At the vdW-DF-C09 level, the (11-20) surface of CdSnP2 (R3m) (8.3 Å film) (remark: doubtful: it includes the strain energy of another functional's geometry) shows a surface energy of 0.71 J/m2. At the r2SCAN+D3(BJ) level, the (11-20) surface of GaAl2PAs2 (P3m1) (7.9 Å film) (remark: doubtful: it includes the strain energy of another functional's geometry) shows a surface energy of 0.99 J/m2. According to DFT (PBE), the (001) face of rock-salt PbSe (#225) (d_slab = 15.3 Å) (remark: doubtful: it includes the strain energy of another functional's geometry) has a surface energy of 0.18 J/m2. At the PET-OMat-S (machine-learned potential) level, the (11-20) surface of CoAg (P-6m2) (4.0 Å film) shows a surface energy of 1.16 J/m2. At the MACE-MPA-0 (machine-learned potential) level, the (001) face of strontianite (SrCO3) (d_slab = 17.0 Å) shows a surface energy of 0.75 J/m2. According to DFT (PBEsol), the (11-20) face of BeZn3S3Se (#156) (d_slab = 7.5 Å) has a surface energy of 0.38 J/m2. According to revPBE, the (11-20) face of GaAl3N3P (#156) (d_slab = 6.6 Å) (remark: doubtful: it includes the strain energy of another functional's geometry) has a surface energy of 0.87 J/m2. At the DFT (PBEsol) level, the (010) face of PtCu3 (#12) (d_slab = 6.8 Å) shows a surface energy of 2.04 J/m2. According to PET-OMat-S (machine-learned potential), the (100) surface of TaAs (I41md) (5.2 Å film) has a surface energy of 2.23 J/m2. According to DFT (PBE), the (10-10) face of BaSr2O3 (#164) (d_slab = 6.4 Å) (remark: doubtful: it includes the strain energy of another functional's geometry) has a surface energy of 1.25 J/m2. According to SevenNet-0 (machine-learned potential), the (11-20) face of Pb4SnS2Se3 (#166) (d_slab = 8.6 Å) has a surface energy of 0.20 J/m2. At the DFT (PBE) level, the (001) face of pyrite IrTe2 (d_slab = 9.8 Å) shows a surface energy of 0.40 J/m2. According to DFT (PBEsol), the (010) surface of Sc4InN5 (Immm) (4.5 Å film) has a surface energy of 1.17 J/m2. According to DFT (PBEsol), the (100) face of ordered Ga0.4Al0.6Sb (#44) (d_slab = 4.4 Å) has a surface energy of 0.52 J/m2. At the DFT (PBE) level, the (111) surface of NiSi2 (Fm-3m) (15.7 Å film) shows a surface energy of 1.01 J/m2. According to MACE-MPA-0 (machine-learned potential), the (100) face of ordered Ga0.2Al0.8P (#119) (d_slab = 7.8 Å) has a surface energy of 0.80 J/m2.